Calculated properties

Nb₈TaIr₂₃ in P4/mmm, tetragonal
functional: mBEEF
N(E) within ~0.4 eV of EF: 0.446 states/eV per atom

Ca2In2Bi3 in C2/m, (100) surface, 8.1 Å film
functional: optB88-vdW
N(E) within ~0.2 eV of EF: 0.715 states/eV per atom

chalcopyrite CuInSe₂
functional: MS1
remark: doubtful: it includes the strain energy of another functional's geometry
formation energy from the elements: -0.41 eV/atom
expt.: formation enthalpy = -200 kJ/mol, or -0.52 eV/atom

Li2MnSiO4 in Pmn21
functional: HSE06
calculated widest gap in the density of states around EF: 4.361 eV
calculated ε(lowest unoccupied) − ε(highest occupied): 4.361 eV
largest local spin magnetic moment μ_spin: 4.293 μ_B